Ag2Sc2Zn15 (R-3m) was studied in r²SCAN, where its resistivity × MFP, worst axis equals 19.6 ×10⁻¹⁶ Ω m².